Calculated properties

Formula; Symmetry; System; Functional; Remark; Result
ZrN; Fm-3m; stretched along [221], otherwise unconstrained; GGA-PBEsol; not checked against measurements; engineering tensile strain at the peak stress 32.5 %
OH-terminated amorphous InGaZnO4 (6.9 OH/nm²); -; "reaction O-H* + O-GaMe2* → (O)2GaMe* + CH4 (later ligand exchange; following O-H* + GaMe3 → O-GaMe2* + CH4; the grafted Ga is bonded to two O of the surface), 1.16 nm² slab cell"; RPBE//r²SCAN+rVV10; "not checked against measurements; one patch of a glass that a learned potential made"; reaction energy (to the separated products, at the best site found) -0.39 eV
bare β-Si3N4(0001); -; reaction Ti(NMe2)4 → Ti(NMe2)3* + NMe2* (dissociative adsorption), periodic cell with a 1.50 nm² cross section; r²SCAN+rVV10; not checked against measurements; "adsorption energy before reaction (negative if bound) -5.94 eV; reaction energy (from the separated reactants to the product, at the best site found) -5.84 eV"
α-quartz SiO2(0001) with 9.7 geminal silanols per nm²; -; "band of the bend of OH bonded to Si (the lower in wavenumber of 2 such; 3 modes per cell), 1.4 nm² cell"; rev-vdW-DF2; not checked against measurements; infrared intensity (per cell, field normal to the surface) 180 km/mol
HfZrO4; Pc; Y on Zr's site, polar orthorhombic phase, Hf and Zr in alternate (001) planes, charge +1, spin 1, about C1 symmetry, nucleus: Hf with 7 O at 2.05 to 2.22 Å, 3.69 Å from the atom with the most spin; HSE; "a lower, rearranged state exists; the isotropic part lacks core polarization"; "principal ¹⁷⁷Hf hyperfine value (smallest in size) -10.4 MHz; principal ¹⁷⁷Hf hyperfine value (middle in size) -11.2 MHz; principal ¹⁷⁷Hf hyperfine value (largest in size) -11.8 MHz"
wurtzite GaN; -; As–As complex (AsN–AsN), charge +1, spin 1/2, about Cs symmetry, nucleus: Ga with 3 N at 1.92 to 1.93 Å and 1 As at 2.29 Å, 2.29 Å from the atom with the most spin, mean of 2 alike; HSE; -; "quadrupole coupling eQVzz/h of ⁶⁹Ga 19.0 MHz; field-gradient asymmetry η 0.07; net spin on the atom (in its Voronoi cell) 0.001 electrons; net s spin on the atom (in its PAW sphere) -0.001 electrons; net p spin on the atom (in its PAW sphere) -0.003 electrons; net d spin on the atom (in its PAW sphere) 0.002 electrons"
gaseous Hf(C9H19O4Si2)2(OSiMe3)2 (C9H19O4Si2 has SMILES C[Si](C)(C)OC(=O)C=C([O-])O[Si](C)(C)C); -; from the crystal structure (C2/c, Z = 2, primitive cell), Zr-analogue packing assumed (hypothetical); rev-vdW-DF2; -; "dipole moment 1.59 D; lowest harmonic wavenumber 16 cm-1; mean Hf-O bond length 2.076 Å"
pristine (-111) facet of m-ZrO2; -; "O atom (bonded to C, and to Zr of the surface; one of 2 alike) of intact adsorbed CO2, adsorbed at an areal density of 0.75/nm²"; PBEsol ΔSCF on r²SCAN+rVV10 geometries; its lab check passed, but had no case like this; "core-level O 1s binding energy (from the vacuum level of the adsorbate-free surface, calibrated to one measured line) 536.52 eV; core-level O 1s binding-energy shift (relative to the substrate's own line) 1.18 eV"
the reaction CH3OH* → CH2OH* + H* on Rh(111) precovered with 1.9 (MeCp) per nm²; -; 1.57 nm² cell; RPBE//rev-vdW-DF2; "it binds differently on the clean surface; the clean surface's cell may differ in width"; energy of the transition state less that on the clean surface, both relative to the gas 0.12 eV
ordered Mg0.5Zn0.5Se; P-4m2; Fe-on-Mg substitution (FeMg), ordered alloy, chemical potentials referenced to the elemental phases; rev-vdW-DF2 with HSE06 band edges; not checked against measurements; "formation energy with Fermi level in mid gap 2.65 eV; most stable charge with Fermi level in mid gap 0.00 e"
uncovered (110) face of copper; -; "band of the symmetric Cu-N stretch of N bonded to two C and two Cu (mixed with the motion of the slab's own bonds; one mode per cell) at the reacting site after the step SiMe3(NMe2) → SiMe3* + NMe2*, lateral cell size 1.1 nm²"; r²SCAN+rVV10; the product may have lower forms; "mean length of the stretching bonds 1.974 Å; Cartesian force constant between the bond's two atoms (along the bond) 5.8 eV/Å²; share of the named motion in the band 38 %"
one additional W atom in normal-density a-SiO2 (bond-switching model); -; net charge +3, mean of per-cell minimum-energy sites; r²SCAN; "this method missed its lab check; the glass is a bond-switching model"; distance from W to its nearest atom 2.04 Å